Simulation summary

When the reaction H(g) + Cl* → HCl(g) (abstraction by a radical) at a surface Si atom on Cl-covered Si(111) (1.15 nm² cell) is calculated with rev-vdW-DF2//r²SCAN+rVV10 (remark: r2SCAN+rVV10 missed its lab check on barriers), the transition-state energy relative to the adsorbed state is 0.13 eV, the apparent barrier referenced to separated reactants is 0.07 eV, the reverse barrier from the adsorbed products is 0.84 eV and the overall activation energy, largest rise from any state to a later one, with desorption included is 0.26 eV. When the reaction O-H* + O-AlMe2* → (O)2AlMe* + CH4 (later ligand exchange; following O-H* + AlMe3 → O-AlMe2* + CH4; the grafted Al is bonded to one O and one OH of the surface) on a-SiO2 with 4.1 OH/nm² (1.45 nm² cell) is calculated with ωB97M-V//r²SCAN+rVV10 (remark: r2SCAN+rVV10 missed its lab check on barriers; a higher saddle may lie on the way; one patch of a glass that a learned potential made), the reaction barrier is 0.67 eV and the reverse barrier from the adsorbed products is 1.71 eV.